Computed values

- NbAs2 (space group C2/m, monoclinic), Cr_Nb center, 16.7% Cr: HSE06 (remark: doubtful: the moment doesn't fit the electron count, so bands are partly filled on this k-mesh) calculated gap between filled and empty levels 0.000 eV, net spin moment of the cell 1.506 μB, largest spin moment on one atom 2.944 μB
- Fe3GaAl (space group R-3m, rhombohedral): PBEsol lattice constant a 4.947 Å, lattice constant c 18.29 Å, density 6.791 g/cm³, mean distance to the nearest neighbour 2.474 Å, shortest distance between two atoms 2.467 Å
- Au3Ge (space group P63/mmc): PBEsol density of states within about 0.4 eV of the Fermi level 0.323 states/eV per atom
- SrSeO3(100) slab (space group Pnma, orthorhombic), 12.5 Å film: r2SCAN surface energy 0.33 J/m²
- InGa2AlS6 (space group C2/c, monoclinic), neutral v_S center (next to 1 Al, 1 Ga and 1 In), 40-atom cell, from the pure elements: r²SCAN+D3(BJ)-ATM formation energy 2.46 eV
- Zn3MoN4 (space group Pmn2_1, orthorhombic), Hg_Zn center (site 2 of 2), 1 in 12: r2SCAN lattice constant a 6.527 Å, lattice constant b 5.667 Å, lattice constant c 5.352 Å, mean distance from the doped site to its 4 nearest neighbours 2.254 Å, change in volume per atom 2.293 %
- IrN2 (space group P2_1/c, monoclinic): CAM-B3LYP calculated band gap 3.99 eV
- Sc2GeTe (space group R3m, rhombohedral): vdW-DF3-opt1 density of states within about 0.4 eV of the Fermi level 0.367 states/eV per atom
- Li2PbGeSe4 (space group I-42m, tetragonal): PBEsol lattice constant a 6.847 Å, lattice constant c 7.900 Å
- Pd2In3 (space group P-3m1), Be substituting for Pd, 1 in 18: r²SCAN+D3(BJ)-ATM density of states within about 0.4 eV of the Fermi level 0.243 states/eV per atom
- Fe3Co2Pt3Ni4 (space group Pm, monoclinic), neutral v_Pt center (next to 3 Co, 4 Fe, 1 Ni and 4 Pt), 24-atom cell, from the pure elements: WC (remark: doubtful: it includes the strain energy of another functional's geometry) formation energy 2.06 eV
- Mg10LaPd2 (space group P-1), neutral Mg vacancy (10-fold site), 26-atom cell, from the pure elements: HSE06 (remark: doubtful: it includes the strain energy of another functional's geometry) formation energy 0.89 eV